At the DFT (PBEsol) level, rhombohedral NaEu$_2$SbO$_6$ (R3, rhombohedral) shows an energy to lift an f electron into the empty bands, in the Hubbard-I limit of 7.8 eV.
According to DFT (PBEsol), hexagonal Sm$_5$MgBi$_3$ (P6$_3$/mcm, hexagonal) has an energy to lift an f electron into the empty bands, in the Hubbard-I limit of 5.3 eV.
According to DFT (PBEsol), hexagonal La$_2$Sm$_3$CuBi$_3$ (P6$_3$/mcm, hexagonal) has an energy to lift an f electron into the empty bands, in the Hubbard-I limit of 5.6 eV.
At the DFT (PBEsol) level, hexagonal Sm$_3$Y$_3$MoTe$_2$ (P$\bar{6}$2m, hexagonal) shows an energy to lift an f electron into the empty bands, in the Hubbard-I limit of 5.7 eV.
According to DFT (PBEsol), trigonal Eu$_2$O$_2$Se (P$\bar{3}$m1, trigonal) has an energy to lift an f electron into the empty bands, in the Hubbard-I limit of 7.9 eV.
At the DFT (PBEsol) level, tetragonal Sm$_3$Bi$_5$ (I4/mmm, tetragonal) shows an energy to lift an f electron into the empty bands, in the Hubbard-I limit of 6.1 eV.
At the DFT (PBEsol) level, EuBO3 (R3m) shows an energy to lift an f electron into the empty bands, in the Hubbard-I limit of 8.4 eV.
According to DFT (PBEsol), cubic NpSe$_3$ (Pm$\bar{3}$n, cubic) has an energy to lift an f electron into the empty bands, in the Hubbard-I limit of 0.5 eV.
According to DFT (PBEsol), monoclinic EuAlSiN$_3$ (P2$_1$, monoclinic) has an energy to lift an f electron into the empty bands, in the Hubbard-I limit of 1.7 eV.
According to DFT (PBEsol), tetragonal Tb$_3$Mg$_{11}$Ru$_2$ (P4/mmm, tetragonal) has an energy to lift an f electron into the empty bands, in the Hubbard-I limit of 2.0 eV.
At the DFT (PBEsol) level, tetragonal YbSbO$_4$ (I4$_1$md, tetragonal) shows an energy to lift an f electron into the empty bands, in the Hubbard-I limit of 6.6 eV.
At the DFT (PBEsol) level, cubic Sm$_3$AgC (Pm$\bar{3}$m, cubic) shows an energy to lift an f electron into the empty bands, in the Hubbard-I limit of 4.7 eV.
According to DFT (PBEsol), EuGaO3 (Pnma) has an energy to lift an f electron into the empty bands, in the Hubbard-I limit of 8.8 eV.
At the DFT (PBEsol) level, U2Ni3Si6 (Cmmm) shows an energy to lift an f electron into the empty bands, in the Hubbard-I limit of 3.5 eV.
At the DFT (PBEsol) level, orthorhombic Sm$_3$ReC (Pmmm, orthorhombic) shows an energy to lift an f electron into the empty bands, in the Hubbard-I limit of 5.1 eV.
At the DFT (PBEsol) level, La3SmAl2 (#11) shows an energy to lift an f electron into the empty bands, in the Hubbard-I limit of 5.4 eV.
At the DFT (PBEsol) level, rhombohedral KYbO$_2$ (R$\bar{3}$m, rhombohedral) shows an energy to lift an f electron into the empty bands, in the Hubbard-I limit of 7.0 eV.
At the DFT (PBEsol) level, tetragonal SmTlPb$_2$ (P4/mmm, tetragonal) shows an energy to lift an f electron into the empty bands, in the Hubbard-I limit of 6.1 eV.
According to DFT (PBEsol), Sm3Hg5 (Cmcm) has an energy to lift an f electron into the empty bands, in the Hubbard-I limit of 5.7 eV.
At the DFT (PBEsol) level, SmAu2Ge2 (#139) shows an energy to lift an f electron into the empty bands, in the Hubbard-I limit of 6.3 eV.
At the DFT (PBEsol) level, orthorhombic YbAu (Pnma, orthorhombic) shows an energy to lift an f electron into the empty bands, in the Hubbard-I limit of 0.1 eV.
According to DFT (PBEsol), Sm3CBi (Cmcm) has an energy to lift an f electron into the empty bands, in the Hubbard-I limit of 5.1 eV.
According to DFT (PBEsol), tetragonal USbS (I4/mmm, tetragonal) has an energy to lift an f electron into the empty bands, in the Hubbard-I limit of 1.3 eV.
According to DFT (PBEsol), trigonal BaEuAl$_4$O$_8$ (P$\bar{3}$1m, trigonal) has an energy to lift an f electron into the empty bands, in the Hubbard-I limit of 3.3 eV.